DFT results

[r2SCAN+rVV10//rev-vdW-DF2] the reaction Al(N(CH3)2)2(EtCp)* → Al(N(CH3)2)(EtCp)* + N(CH3)2* on Al-terminated RuAl(100) (remark: the same calculation in rev-vdW-DF2 missed its lab check): activation barrier from the adsorbed reactant = 1.00 eV, energy of the transition state relative to the gas-phase reactant = -2.27 eV
[RPBE//rev-vdW-DF2] the reaction CH3CCHC* → CH2CCHC* + H* on Ru(10-11): activation barrier from the adsorbed reactant = 0.51 eV
[r2SCAN+rVV10//rev-vdW-DF2] surface reaction MoO₂Cl₂_ads → MoO₂Cl_ads + Cl_ads on Mo(110) with 7.1 × 10¹⁴ cm⁻² of preadsorbed CH₃, 1.12 nm² cell (remark: the same calculation in rev-vdW-DF2 missed its lab check on clean surfaces' barriers; the layer rearranges into a higher form than its reference, and a lower one may exist): activation barrier from the adsorbed reactant = 0.19 eV, energy of the transition state relative to the gas-phase reactant = -3.17 eV, energy of the transition state less that on the clean surface, both relative to the gas = 1.88 eV
[rev-vdW-DF2] SiH₂Cl* → SiH₂* + Cl* on the Si-terminated CoSi₂(111) surface (remark: this method missed its lab check): activation barrier from the adsorbed reactant = 0.23 eV
[RPBE//rev-vdW-DF2] the reaction Rh(cyclo[CH2CHCHCHCHCH])(MeCp)* → Rh(MeCp)* + cyclo[CH2CHCHCHCHCH]* on Rh(211) (remark: a bond is so stretched that an adsorbate may be little more than its pieces): activation barrier from the adsorbed reactant = 0.31 eV
[rev-vdW-DF2] elementary step *CH₃C(O)CHC(CH₂)O → *CH₂C(O)CHC(CH₂)O + *H on the Ni/Si-terminated (010) facet of NiSi in the cell setting with b < a < c (remark: this method missed its lab check): activation barrier from the adsorbed reactant = 0.89 eV
[rev-vdW-DF2] elementary step Ir(cyclo[C(CH₂)CHCHCHCH])(COD)* → Ir(COD)* + cyclo[C(CH₂)CHCHCHCH]* over Ir(211), cod: 1,5-cyclooctadiene (remark: this method missed its lab check): activation barrier from the adsorbed reactant = 0.37 eV
[optB88-vdW//rev-vdW-DF2] CH₃CH₂CHC* → CH₃CHCHC* + H* on Si-terminated TiSi(210) (b < c < a) (remark: the same calculation in rev-vdW-DF2 missed its lab check): activation barrier from the adsorbed reactant = 0.44 eV
[rev-vdW-DF2] reaction CH* → C* + H* on Si-terminated MnP-type RhSi(011) (axes b < a < c) (remark: this method missed its lab check): activation barrier from the adsorbed reactant = 1.45 eV
[rev-vdW-DF2] the reaction Ti(N(CH3)2)Cl* → TiCl* + N(CH3)2* on Si-terminated C49-TiSi2(021) (axes a < c < b) (remark: this method missed its lab check): activation barrier from the adsorbed reactant = 0.29 eV
[optB88-vdW//rev-vdW-DF2] TiHNCl(a) → TiHN(a) + Cl(a) on TiN(100)-N/Ti (remark: the same calculation in rev-vdW-DF2 missed its lab check): activation barrier from the adsorbed reactant = 1.33 eV
[RPBE//rev-vdW-DF2] the reaction Al(N(CH3)2)3F* → Al(N(CH3)2)3* + F* on Al-terminated Al3Ti(110): activation barrier from the adsorbed reactant = 0.43 eV